Simulation summary

We ran r2SCAN+rVV10 on BaFeF₅ [P2₁2₁2₁, No. 19] and found that its site magnetic moment (max.) is 3.96 μB, its volume magnetization μ0M is 0.00 T and its energy gain of the FM state over the most stable alternative spin configuration is -42 meV per magnetic atom.